Simulation summary

Crystal	Symmetry	Functional	Band gap pressure coefficient [meV/GPa]	Theoretical derivative of the band gap with respect to ln V [eV]	Theoretical dE_g^dir/d ln V [eV]	B [GPa]
C$_6$H$_6$O$_2$S	P2$_1$/c, #14	r2SCAN+rVV10	-99.3	1.35	1.16	13.6
SrCuScTeSe$_2$	Cmcm, #63	r2SCAN+rVV10	-2.5	0.12	-0.37	47.2